{"compound": "Ru2GeSi", "space_group": "P21", "system": "1.5 GPa", "method": "PBEsol", "distance from silicon to the furthest atom in its first coordination sphere [Å]": 2.987, "(V − V_0)/V_0 [%]": -0.681}
{"compound": "SrHg2Si2", "space_group": "Imm2", "system": "(001)-plane biaxial strain: -2.4%", "method": "PBE", "distance from silicon to the furthest atom in its first coordination sphere [Å]": 2.719, "strain component in the direction normal to (001) [%]": 1.594}
{"compound": "GeSi3O8", "space_group": "Cmmm", "system": "(001)-plane biaxial strain: -0.8%", "method": "PBEsol", "distance from silicon to the furthest atom in its first coordination sphere [Å]": 1.826, "strain component in the direction normal to (001) [%]": 0.452}
{"compound": "SiC", "space_group": "Pmm2", "system": "(100)-plane biaxial strain: +3%", "method": "PBEsol", "distance from silicon to the furthest atom in its first coordination sphere [Å]": 2.549, "strain component in the direction normal to (100) [%]": -1.290}
{"compound": "CSi9", "space_group": "Cm", "system": "uniaxial strain ∥ [001]: -2.4%", "method": "r²SCAN", "distance from silicon to the furthest atom in its first coordination sphere [Å]": 2.369, "average Poisson strain [%]": 0.450}
{"compound": "CoNi2Si6", "space_group": "Immm", "system": "(001)-plane biaxial strain: -1%", "method": "PBEsol", "distance from silicon to the furthest atom in its first coordination sphere [Å]": 2.326, "strain component in the direction normal to (001) [%]": 0.734}
{"compound": "Co3NiSi8", "space_group": "C2/m", "system": "(001)-plane biaxial strain: -1%", "method": "PBEsol", "distance from silicon to the furthest atom in its first coordination sphere [Å]": 2.334, "strain component in the direction normal to (001) [%]": 1.013}
{"compound": "Pt2Ni2SiGe3", "space_group": "Pm", "system": "uniaxial strain ∥ [010]: +2.4%", "method": "PBE", "distance from silicon to the furthest atom in its first coordination sphere [Å]": 2.960, "average Poisson strain [%]": -0.908}
{"compound": "SnGe7Si4", "space_group": "Cm", "system": "-1.5% biaxial strain in the (010) plane", "method": "PBE", "distance from silicon to the furthest atom in its first coordination sphere [Å]": 2.541, "strain component in the direction normal to (010) [%]": 0.743}
{"compound": "GeSi2N4", "space_group": "Imma", "system": "uniaxial strain ∥ [100]: +1.2%", "method": "PBEsol", "distance from silicon to the furthest atom in its first coordination sphere [Å]": 1.926, "average Poisson strain [%]": -0.206}
{"compound": "TiHf2NbSi4", "space_group": "Pmmm", "system": "(100)-plane biaxial strain: +0.8%", "method": "PBEsol", "distance from silicon to the furthest atom in its first coordination sphere [Å]": 3.038, "strain component in the direction normal to (100) [%]": -0.711}
{"compound": "ZrTiSi2", "space_group": "Pmn21", "system": "(001)-plane biaxial strain: -0.5%", "method": "PBEsol", "distance from silicon to the furthest atom in its first coordination sphere [Å]": 2.915, "strain component in the direction normal to (001) [%]": 0.260}
{"compound": "GeSiN2O", "space_group": "Cm", "system": "-1.5% uniaxial strain along [010]", "method": "PBE", "distance from silicon to the furthest atom in its first coordination sphere [Å]": 1.750, "average Poisson strain [%]": 0.343}
{"compound": "Ge9Si7", "space_group": "Pm", "system": "+2.4% biaxial strain in the (100) plane", "method": "PBEsol", "distance from silicon to the furthest atom in its first coordination sphere [Å]": 2.464, "strain component in the direction normal to (100) [%]": -1.220}
{"compound": "PtNiSi2", "space_group": "Pmn21", "system": "9 GPa", "method": "PBEsol", "distance from silicon to the furthest atom in its first coordination sphere [Å]": 2.680, "(V − V_0)/V_0 [%]": -4.279}
{"compound": "TiTaSi2", "space_group": "Immm", "system": "+1% biaxial strain in the (010) plane", "method": "PBE", "distance from silicon to the furthest atom in its first coordination sphere [Å]": 2.971, "strain component in the direction normal to (010) [%]": -0.871}
{"compound": "GeSiO4", "space_group": "Cmmm", "method": "PBE", "distance from silicon to the furthest atom in its first coordination sphere [Å]": 1.820}
{"compound": "Zr2WTiSi4", "space_group": "Pm", "system": "uniaxial strain ∥ [100]: -2.4%", "method": "r²SCAN", "distance from silicon to the furthest atom in its first coordination sphere [Å]": 2.812, "average Poisson strain [%]": 0.680}
{"compound": "Zr2MoRu3Si3", "space_group": "Amm2", "system": "-1% uniaxial strain along [100]", "method": "r²SCAN", "distance from silicon to the furthest atom in its first coordination sphere [Å]": 2.792, "average Poisson strain [%]": 0.377}
{"compound": "Si2CGe", "space_group": "Pm", "system": "+2.4% uniaxial strain along [001]", "method": "PBEsol", "distance from silicon to the furthest atom in its first coordination sphere [Å]": 2.401}
{"compound": "Ta3Si3C5", "space_group": "Cm", "system": "(001)-plane biaxial strain: +2%", "method": "PBEsol", "distance from silicon to the furthest atom in its first coordination sphere [Å]": 2.108, "strain component in the direction normal to (001) [%]": -1.039}
{"compound": "TiGeSi", "space_group": "P2", "system": "4 GPa", "method": "PBE", "distance from silicon to the furthest atom in its first coordination sphere [Å]": 3.262, "(V − V_0)/V_0 [%]": -2.977}
{"compound": "CoPdSi2", "space_group": "P21", "system": "uniaxial strain ∥ [010]: -1.5%", "method": "PBEsol", "distance from silicon to the furthest atom in its first coordination sphere [Å]": 3.003, "average Poisson strain [%]": 0.587}
{"compound": "SiGe", "space_group": "Pm", "system": "uniaxial strain ∥ [010]: -0.8%", "method": "PBE", "distance from silicon to the furthest atom in its first coordination sphere [Å]": 2.450, "average Poisson strain [%]": 0.147}
{"compound": "TaWSi4", "space_group": "Cmmm", "method": "PBEsol", "distance from silicon to the furthest atom in its first coordination sphere [Å]": 2.659}
{"compound": "HfZrTi2Si8", "space_group": "Cm", "system": "(001)-plane biaxial strain: +1.6%", "method": "PBE", "distance from silicon to the furthest atom in its first coordination sphere [Å]": 3.122, "strain component in the direction normal to (001) [%]": -1.106}
{"compound": "Ru2CoNiSi8", "space_group": "Cm", "system": "-1% uniaxial strain along [010]", "method": "PBEsol", "distance from silicon to the furthest atom in its first coordination sphere [Å]": 2.815, "average Poisson strain [%]": 0.369}
{"compound": "ScNbSi2", "space_group": "Pmn21", "system": "(010)-plane biaxial strain: -1.2%", "method": "PBEsol", "distance from silicon to the furthest atom in its first coordination sphere [Å]": 2.937, "strain component in the direction normal to (010) [%]": 1.049}
{"compound": "YRe2SiC", "space_group": "Cmcm", "method": "PBE", "distance from silicon to the furthest atom in its first coordination sphere [Å]": 2.496}
{"compound": "SnSiO4", "space_group": "Cmmm", "system": "(001)-plane biaxial strain: -1%", "method": "PBEsol", "distance from silicon to the furthest atom in its first coordination sphere [Å]": 1.869, "strain component in the direction normal to (001) [%]": 0.693}
{"compound": "Ti2NbTaSi4", "space_group": "Pmmm", "system": "(010)-plane biaxial strain: +0.8%", "method": "PBE", "distance from silicon to the furthest atom in its first coordination sphere [Å]": 2.983, "strain component in the direction normal to (010) [%]": -0.698}
{"compound": "TiPtSi", "space_group": "Pnma", "system": "(010)-plane biaxial strain: +1%", "method": "PBEsol", "distance from silicon to the furthest atom in its first coordination sphere [Å]": 2.755, "strain component in the direction normal to (010) [%]": -0.969}